Computed values

Q: What does rigid-ion Morse (force field) give for Sr2GeO4 (strontium orthogermanate) in Fddd, #70 (+1.6% [100] uniaxial strain)?
A: The volume per atom is 16.8 A^3/atom.

Q: What does optB86b-vdW give for Co2PdGeSi2 in P4/mmm, #123?
A: The volume per atom is 12.5 A^3/atom.